GaSc2CaC in #123 | r2SCAN | width of the hyperbolic range of photon energy 0.00 eV | chroma C* 9 | lightness L* 73 | redness a* 2 | yellowness b* -9 | least plasma energy over polarisations 1.29 eV